Relaxed structures from a DFT study of S on Sb's site at the Ga core of the 30° Shockley partial in GaSb (F-43m)

They can include metastable forms and reference structures, such as a clean host or a free molecule. Learned potentials proposed many of the starting structures, and made any amorphous part.

The defect in the dipole's cell (Ga288SSb287, charge +1), relaxed in r2SCAN:
576
Lattice="23.1983 -21.2788 1.0439 21.9976 21.2788 -0.9209 0 0 17.3492" pbc="T T T"
Sb 13.517 10.18 -0.39
Ga 16.042 11.054 -0.251
Ga 31.074 11.066 -0.313
Sb 18.607 6.638 -0.198
Sb 26.13 6.623 -0.163
Ga 21.117 7.512 -0.163
Ga 28.62 7.508 -0.221
Sb 21.087 10.167 -0.177
Sb 28.592 10.157 -0.225
Ga 23.592 11.047 -0.171
Sb 16.07 13.72 -0.223
Ga 26.092 14.587 -0.164
Sb 23.716 3.083 -0.079
Ga 18.677 3.985 -0.127
Ga 26.208 3.972 -0.106
Sb 23.592 13.703 -0.134
Ga 18.594 14.594 -0.147
Sb 26.118 17.242 -0.085
Sb 18.656 17.253 -0.058
Ga 23.831 0.431 0.049
Ga 21.179 18.152 -0.029
Sb 14.021 -0.481 0.149
Ga 16.465 0.451 0.057
Ga 14.039 -3.143 0.304
Ga 29.072 -3.098 0.264
Sb 31.692 -7.502 0.431
Sb 34.218 -3.878 0.422
Ga 11.611 -6.824 0.502
Ga 34.21 -6.569 0.533
Sb 11.629 -4.212 0.509
Sb 9.081 -7.583 0.641
Ga 6.607 -3.134 0.773
Ga 36.739 -3.005 0.928
Sb 6.647 -0.456 0.934
Ga 4.21 0.478 1.047
Sb 44.593 -0.46 1.181
Ga 42.119 0.446 1.244
Sb 4.561 3.119 1.306
Sb 36.911 -0.325 1.384
Ga 7.119 3.986 1.375
Sb 7.178 6.649 1.478
Ga 37.189 4.026 1.642
Sb 37.308 6.674 1.661
Ga 9.716 7.498 1.691
Sb 12.361 3.045 1.83
Ga 32.349 7.583 1.796
Sb 32.343 10.215 1.83
Ga 12.257 11.095 1.751
S 34.83 3.281 1.873
Ga 14.868 3.976 1.948
Sb 14.812 6.636 1.861
Sb 29.885 6.64 1.938
Sb 17.311 10.178 1.932
Sb 10.367 -0.674 2.003
Ga 29.937 3.988 2.008
Sb 22.375 6.625 2.015
Ga 17.33 7.518 1.955
Ga 24.875 7.506 2.006
Sb 24.842 10.158 1.994
Ga 27.339 11.039 1.952
Ga 19.827 11.053 1.988
Sb 19.84 13.711 2.026
Sb 27.332 13.688 1.985
Ga 22.35 14.595 2.046
Sb 32.562 -0.384 2.109
Sb 19.948 3.093 2.067
Sb 27.462 3.085 2.068
Ga 22.451 3.972 2.078
Sb 22.399 17.253 2.135
Ga 24.906 18.15 2.113
Sb 25.131 -0.458 2.208
Ga 20.1 0.444 2.241
Ga 27.621 0.431 2.164
Ga 22.759 -17.263 2.35
Sb 17.613 -0.448 2.288
Ga 12.736 0.437 2.262
Sb 20.25 -18.168 2.385
Sb 22.832 -14.609 2.43
Ga 25.346 -13.722 2.44
Ga 22.828 -6.647 2.439
Sb 22.77 -3.992 2.369
Ga 17.757 -3.101 2.395
Ga 25.273 -3.11 2.372
Ga 17.831 -13.74 2.495
Sb 17.837 -11.081 2.52
Sb 25.372 -11.063 2.472
Ga 20.341 -10.191 2.472
Ga 27.89 -10.18 2.518
Sb 20.324 -7.534 2.455
Sb 27.888 -7.517 2.491
Ga 15.317 -6.657 2.536
Sb 15.275 -4.004 2.482
Sb 30.375 -3.953 2.477
Ga 32.893 -3.022 2.525
Ga 30.406 -6.622 2.573
Ga 10.337 -3.263 2.615
Sb 32.942 -11.099 2.684
Ga 12.851 -10.212 2.662
Sb 12.837 -7.573 2.695
Sb 35.478 -7.502 2.735
Ga 34.827 0.859 2.668
Ga 7.827 -6.717 2.828
Sb 7.842 -4.074 2.888
Ga 38.006 -6.641 2.971
Ga 8.109 0.45 2.994
Sb 38.056 -3.972 3.057
Ga 40.61 -3.127 3.161
Sb 3.045 -0.461 3.22
Ga 0.571 0.454 3.286
Sb 40.882 -0.472 3.394
Ga 38.412 0.38 3.492
Sb 8.43 3.066 3.53
Sb 38.464 3.071 3.734
Ga 10.998 3.883 3.922
Ga 33.657 4.139 3.948
Sb 10.995 6.574 3.893
Sb 33.613 6.754 3.937
Ga 36.119 7.577 3.856
Sb 13.517 10.18 3.949
Ga 13.516 7.5 4.004
Ga 31.093 11.055 4.026
Sb 31.231 3.073 4.125
Sb 18.6 6.631 4.141
Ga 28.631 7.521 4.113
Sb 28.598 10.17 4.11
Ga 16.038 11.066 4.086
Sb 16.056 13.736 4.114
Sb 16.154 3.091 4.161
Ga 18.67 3.975 4.215
Ga 26.209 3.972 4.233
Sb 26.141 6.625 4.171
Ga 21.112 7.509 4.176
Sb 21.087 10.165 4.159
Ga 23.594 11.049 4.167
Sb 23.603 13.706 4.202
Ga 18.582 14.597 4.197
Ga 26.107 14.593 4.173
Sb 26.155 17.252 4.249
Ga 31.275 0.394 4.285
Sb 23.72 3.086 4.258
Sb 18.634 17.255 4.292
Ga 21.154 18.152 4.316
Sb 28.806 -0.459 4.384
Sb 21.397 -0.45 4.396
Ga 16.296 0.446 4.427
Ga 23.883 0.436 4.372
Sb 23.988 -18.162 4.51
Ga 18.97 -17.269 4.545
Ga 26.514 -17.262 4.526
Ga 21.513 -3.102 4.528
Sb 13.794 -0.475 4.544
Sb 19.073 -14.616 4.646
Sb 26.593 -14.606 4.613
Ga 21.58 -13.725 4.604
Sb 21.596 -11.069 4.638
Ga 24.105 -10.184 4.635
Sb 24.09 -7.528 4.617
Ga 26.602 -6.651 4.644
Ga 19.08 -6.643 4.625
Sb 19.022 -3.991 4.56
Sb 26.547 -3.996 4.564
Ga 14.011 -3.124 4.645
Ga 29.053 -3.103 4.607
Ga 29.118 -13.726 4.679
Sb 29.156 -11.061 4.701
Ga 16.61 -10.178 4.701
Sb 16.586 -7.531 4.689
Sb 14.121 -11.075 4.797
Ga 31.682 -10.18 4.824
Sb 31.699 -7.501 4.767
Ga 11.548 -6.649 4.85
Sb 34.249 -3.885 4.762
Ga 34.219 -6.573 4.865
Sb 11.524 -3.98 4.862
Sb 9.075 -7.577 4.981
Ga 6.667 -3.147 5.105
Ga 36.81 -3.09 5.244
Sb 6.913 -0.481 5.211
Ga 34.911 0.767 5.199
Ga 4.412 0.45 5.337
Sb 44.499 -0.458 5.551
Ga 42.019 0.448 5.632
Sb 4.588 3.108 5.631
Sb 37.165 -0.465 5.673
Ga 7.132 3.978 5.693
Sb 7.189 6.643 5.802
Ga 37.363 4.088 5.944
Sb 37.371 6.718 6
Ga 9.722 7.497 6.021
Sb 34.894 3.242 6.087
Ga 12.255 11.096 6.088
Sb 12.322 3.026 6.188
Sb 14.8 6.619 6.205
Ga 32.366 7.537 6.169
Sb 32.352 10.182 6.173
Ga 14.85 3.952 6.294
Ga 29.973 3.989 6.298
Sb 29.885 6.637 6.271
Ga 17.321 7.509 6.292
Ga 24.879 7.504 6.339
Sb 17.307 10.171 6.264
Sb 24.842 10.156 6.331
Ga 19.826 11.046 6.324
Ga 27.34 11.032 6.293
Sb 27.326 13.681 6.33
Sb 32.753 -0.368 6.384
Sb 19.954 3.093 6.403
Sb 27.484 3.088 6.396
Ga 22.454 3.972 6.416
Sb 22.379 6.625 6.35
Sb 19.843 13.704 6.358
Ga 22.354 14.593 6.378
Ga 24.915 18.155 6.436
Ga 20.127 0.444 6.537
Ga 27.584 0.435 6.548
Sb 22.408 17.251 6.459
Sb 17.647 -0.454 6.558
Sb 25.105 -0.456 6.574
Sb 20.204 -18.164 6.708
Ga 22.726 -17.265 6.68
Sb 22.772 -3.986 6.711
Ga 17.759 -3.106 6.718
Ga 25.274 -3.107 6.713
Sb 22.819 -14.61 6.768
Ga 17.863 -13.691 6.832
Ga 25.334 -13.718 6.779
Sb 25.368 -11.06 6.808
Ga 20.359 -10.169 6.814
Sb 20.331 -7.518 6.799
Sb 27.89 -7.515 6.827
Ga 22.833 -6.639 6.78
Sb 15.278 -4.011 6.801
Sb 30.383 -3.952 6.806
Ga 32.901 -3.011 6.844
Ga 12.569 0.421 6.763
Sb 17.86 -11.046 6.863
Ga 27.887 -10.178 6.858
Ga 15.323 -6.664 6.861
Ga 30.411 -6.621 6.906
Sb 32.942 -11.101 7.019
Ga 12.851 -10.221 6.966
Sb 12.84 -7.583 6.959
Sb 35.471 -7.502 7.078
Ga 10.306 -3.259 7.141
Ga 7.821 -6.729 7.175
Ga 38 -6.651 7.329
Sb 7.818 -4.089 7.263
Sb 38.042 -3.987 7.437
Ga 40.585 -3.118 7.515
Sb 3.099 -0.453 7.479
Ga 7.935 0.475 7.5
Ga 0.622 0.455 7.56
Sb 10.29 -0.667 7.752
Sb 40.751 -0.453 7.791
Ga 38.264 0.484 7.936
Sb 8.387 3.088 7.887
Sb 38.509 3.142 8.102
Sb 10.983 6.58 8.234
Ga 36.116 7.578 8.192
Ga 10.973 3.894 8.272
Ga 33.631 4.036 8.329
Sb 33.632 6.681 8.315
Ga 13.508 7.501 8.342
Sb 13.516 10.179 8.285
Sb 28.597 10.151 8.447
Ga 31.085 11.043 8.356
Ga 16.042 11.052 8.423
Ga 31.417 0.477 8.546
Sb 16.176 3.089 8.498
Sb 31.181 3.12 8.489
Sb 18.608 6.64 8.477
Sb 26.136 6.621 8.509
Ga 21.119 7.512 8.513
Ga 28.629 7.501 8.455
Sb 21.087 10.167 8.498
Ga 23.594 11.046 8.505
Sb 16.069 13.717 8.451
Sb 23.592 13.702 8.542
Ga 18.592 14.594 8.528
Ga 26.092 14.586 8.512
Sb 23.726 3.084 8.593
Ga 18.68 3.986 8.551
Ga 26.222 3.971 8.564
Sb 26.117 17.241 8.591
Sb 18.656 17.252 8.616
Ga 21.177 18.152 8.646
Sb 21.345 -0.448 8.745
Sb 28.924 -0.447 8.684
Ga 23.835 0.432 8.723
Ga 16.465 0.451 8.733
Sb 23.988 -18.161 8.829
Ga 26.515 -17.266 8.845
Sb 14.021 -0.482 8.824
Ga 19.015 -17.264 8.92
Sb 26.595 -14.609 8.939
Ga 21.581 -13.72 8.948
Sb 19.008 -3.985 8.9
Sb 26.559 -3.986 8.899
Ga 21.502 -3.1 8.866
Ga 29.069 -3.097 8.937
Sb 19.079 -14.607 8.988
Ga 29.123 -13.738 9.009
Sb 21.605 -11.063 8.977
Sb 29.156 -11.07 9.036
Ga 16.599 -10.177 9.041
Ga 24.112 -10.179 8.976
Sb 16.571 -7.527 9.031
Sb 24.1 -7.523 8.954
Ga 19.066 -6.638 8.965
Ga 26.611 -6.643 8.98
Ga 14.039 -3.144 8.979
Sb 14.101 -11.055 9.136
Sb 31.692 -7.505 9.106
Sb 34.228 -3.878 9.103
Ga 31.68 -10.184 9.159
Ga 11.612 -6.827 9.177
Ga 34.209 -6.567 9.205
Sb 11.629 -4.214 9.184
Sb 9.086 -7.599 9.311
Ga 6.607 -3.137 9.45
Ga 36.771 -3.038 9.602
Sb 6.646 -0.458 9.61
Ga 4.208 0.477 9.72
Sb 44.587 -0.46 9.852
Ga 42.112 0.446 9.916
Sb 4.551 3.12 9.978
Ga 7.111 3.986 10.048
Sb 36.928 -0.391 10.08
Sb 7.175 6.648 10.152
Ga 37.316 4.065 10.309
Sb 37.359 6.7 10.339
Ga 9.713 7.497 10.365
Ga 12.254 11.094 10.425
Sb 12.36 3.044 10.505
Sb 34.834 3.229 10.532
Sb 14.812 6.636 10.536
Ga 32.361 7.564 10.488
Sb 32.348 10.2 10.509
Ga 14.868 3.976 10.623
Sb 29.891 6.634 10.616
Ga 17.33 7.519 10.631
Sb 17.31 10.179 10.609
Ga 27.346 11.033 10.627
Sb 10.366 -0.676 10.679
Sb 19.959 3.094 10.743
Sb 27.473 3.086 10.743
Ga 29.952 3.983 10.688
Sb 22.381 6.624 10.69
Ga 24.883 7.502 10.682
Sb 24.847 10.155 10.669
Ga 19.827 11.053 10.663
Sb 19.839 13.711 10.701
Sb 27.335 13.683 10.659
Ga 22.349 14.595 10.721
Sb 32.526 -0.438 10.801
Ga 27.629 0.433 10.837
Ga 22.466 3.971 10.756
Sb 22.397 17.252 10.809
Ga 24.904 18.15 10.787
Sb 25.138 -0.455 10.882
Ga 12.735 0.436 10.936
Ga 20.104 0.445 10.916
Ga 22.76 -17.266 11.024
Sb 22.774 -3.985 11.043
Ga 25.276 -3.106 11.046
Sb 17.616 -0.447 10.962
Sb 20.257 -18.168 11.059
Sb 22.831 -14.611 11.104
Ga 25.343 -13.726 11.115
Sb 25.369 -11.068 11.146
Ga 20.356 -10.172 11.147
Sb 20.333 -7.52 11.13
Ga 22.834 -6.639 11.113
Sb 30.354 -3.982 11.149
Ga 17.759 -3.1 11.069
Ga 17.853 -13.7 11.172
Sb 17.857 -11.053 11.196
Ga 27.884 -10.189 11.193
Sb 27.878 -7.529 11.166
Ga 15.318 -6.657 11.211
Ga 30.393 -6.643 11.247
Sb 15.277 -4.004 11.157
Ga 32.863 -3.058 11.199
Ga 12.853 -10.215 11.34
Ga 10.337 -3.265 11.289
Ga 34.809 0.71 11.342
Sb 32.939 -11.1 11.358
Sb 12.838 -7.575 11.37
Sb 35.475 -7.504 11.41
Ga 7.833 -6.73 11.501
Sb 7.844 -4.084 11.561
Ga 38.008 -6.658 11.652
Sb 38.064 -3.997 11.74
Ga 8.107 0.45 11.668
Ga 40.612 -3.13 11.839
Sb 3.043 -0.46 11.893
Ga 0.569 0.454 11.958
Sb 40.886 -0.474 12.071
Ga 38.422 0.391 12.172
Sb 8.426 3.067 12.202
Sb 38.538 3.083 12.413
Ga 36.115 7.567 12.525
Ga 10.996 3.883 12.596
Sb 10.993 6.574 12.567
Sb 13.516 10.181 12.624
Ga 33.624 4.161 12.719
Sb 33.599 6.768 12.667
Ga 13.514 7.501 12.678
Ga 31.101 11.041 12.709
Sb 16.156 3.091 12.834
Sb 31.214 3.082 12.84
Sb 18.601 6.631 12.815
Sb 26.148 6.623 12.85
Ga 21.113 7.508 12.849
Ga 28.639 7.515 12.791
Sb 21.088 10.165 12.833
Sb 28.603 10.165 12.789
Ga 23.595 11.048 12.84
Ga 16.037 11.065 12.766
Sb 16.055 13.734 12.799
Ga 26.108 14.592 12.845
Sb 23.738 3.088 12.939
Ga 18.673 3.975 12.888
Ga 26.234 3.969 12.92
Sb 23.604 13.706 12.875
Ga 18.582 14.596 12.874
Sb 26.155 17.251 12.922
Ga 23.888 0.437 13.046
Ga 31.272 0.4 12.976
Sb 18.634 17.254 12.97
Ga 21.154 18.152 12.992
Sb 28.805 -0.461 13.062
Sb 21.401 -0.448 13.07
Ga 16.296 0.446 13.101
Sb 23.981 -18.162 13.192
Ga 19.018 -17.268 13.248
Ga 26.508 -17.264 13.204
Sb 19.024 -3.989 13.236
Sb 26.543 -3.998 13.239
Ga 21.516 -3.1 13.203
Sb 13.794 -0.476 13.218
Sb 19.084 -14.612 13.319
Sb 26.59 -14.607 13.289
Ga 21.584 -13.722 13.282
Sb 21.6 -11.065 13.313
Ga 24.107 -10.183 13.311
Sb 24.09 -7.528 13.292
Ga 26.6 -6.653 13.319
Ga 19.081 -6.641 13.3
Ga 14.012 -3.125 13.32
Ga 29.048 -3.106 13.278
Ga 29.116 -13.728 13.355
Sb 29.154 -11.063 13.376
Ga 16.609 -10.175 13.375
Sb 16.587 -7.528 13.365
Sb 31.696 -7.505 13.441
Sb 34.246 -3.885 13.435
Sb 14.123 -11.081 13.472
Ga 31.681 -10.183 13.499
Ga 11.548 -6.65 13.524
Ga 34.217 -6.571 13.539
Sb 11.524 -3.98 13.536
Sb 9.078 -7.587 13.659
Ga 6.668 -3.149 13.776
Ga 36.815 -3.092 13.914
Sb 6.913 -0.482 13.884
Ga 34.899 0.694 13.859
Ga 4.412 0.45 14.01
Sb 44.505 -0.458 14.227
Ga 42.029 0.449 14.304
Sb 4.588 3.108 14.306
Sb 37.182 -0.474 14.353
Ga 7.133 3.979 14.368
Sb 7.189 6.644 14.478
Ga 37.345 4.067 14.59
Sb 37.367 6.702 14.668
Ga 9.722 7.498 14.696
Sb 34.893 3.176 14.825
Ga 12.255 11.098 14.764
Sb 12.321 3.026 14.861
Sb 14.8 6.619 14.878
Ga 32.364 7.544 14.872
Sb 17.308 10.17 14.941
Sb 32.351 10.188 14.876
Ga 14.849 3.952 14.967
Ga 29.994 3.987 15.008
Sb 22.379 6.625 15.024
Sb 29.886 6.636 14.96
Ga 17.321 7.508 14.967
Ga 24.879 7.504 15.013
Sb 24.842 10.156 15.005
Ga 19.827 11.045 14.998
Ga 27.339 11.033 14.966
Sb 19.845 13.704 15.033
Sb 27.327 13.682 15.004
Sb 32.742 -0.389 15.075
Sb 19.955 3.093 15.076
Sb 27.5 3.089 15.102
Ga 22.455 3.972 15.088
Ga 22.355 14.593 15.052
Sb 22.409 17.251 15.134
Ga 24.916 18.155 15.109
Sb 17.647 -0.454 15.232
Ga 20.128 0.443 15.211
Ga 27.581 0.434 15.223
Sb 25.103 -0.456 15.251
Sb 20.215 -18.165 15.417
Ga 22.733 -17.265 15.376
Sb 22.821 -14.61 15.446
Sb 22.772 -3.987 15.387
Ga 17.76 -3.106 15.393
Ga 25.274 -3.107 15.389
Ga 12.569 0.422 15.437
Ga 17.858 -13.698 15.499
Ga 25.335 -13.719 15.456
Sb 17.858 -11.051 15.535
Sb 25.367 -11.061 15.484
Ga 20.356 -10.172 15.487
Ga 27.885 -10.181 15.533
Sb 20.33 -7.52 15.474
Sb 27.886 -7.52 15.503
Ga 15.323 -6.664 15.536
Ga 22.832 -6.64 15.456
Sb 15.279 -4.011 15.476
Sb 30.372 -3.963 15.478
Ga 32.883 -3.024 15.514
Ga 12.85 -10.22 15.636
Sb 12.84 -7.581 15.634
Ga 30.405 -6.629 15.58
Sb 32.943 -11.099 15.694
Sb 35.471 -7.499 15.753
Ga 7.82 -6.727 15.846
Ga 10.306 -3.258 15.815
Sb 7.818 -4.088 15.935
Ga 37.997 -6.641 16.011
Sb 38.034 -3.971 16.121
Ga 40.582 -3.118 16.192
Sb 3.102 -0.454 16.154
Ga 0.626 0.455 16.237
Ga 7.935 0.475 16.173
Sb 10.29 -0.667 16.426
Sb 40.771 -0.454 16.468
Ga 38.289 0.478 16.592
Sb 8.39 3.088 16.56
Sb 38.451 3.134 16.78
Ga 36.117 7.587 16.849
Ga 10.976 3.894 16.946
Sb 10.984 6.581 16.909
Sb 33.652 6.654 17.019
Ga 13.509 7.501 17.016
Ga 33.714 3.991 17.109
Ga 31.403 0.462 17.215
Sb 16.173 3.088 17.17
Sb 31.233 3.107 17.213
Sb 21.342 -0.451 17.421
Sb 28.913 -0.449 17.362
Sb 24.001 -18.162 17.515
Ga 26.525 -17.265 17.526
Ga 21.5 -3.102 17.541
Ga 18.981 -17.261 17.617
Sb 26.598 -14.608 17.616
Ga 21.58 -13.723 17.624
Sb 24.098 -7.524 17.629
Ga 19.065 -6.641 17.64
Sb 19.006 -3.987 17.576
Sb 26.56 -3.986 17.576
Sb 19.072 -14.609 17.66
Ga 29.126 -13.737 17.685
Sb 21.601 -11.067 17.651
Sb 29.157 -11.068 17.711
Ga 16.599 -10.18 17.713
Ga 24.109 -10.181 17.651
Sb 16.57 -7.53 17.707
Ga 26.61 -6.643 17.655
Sb 14.099 -11.05 17.808
Ga 31.681 -10.182 17.835
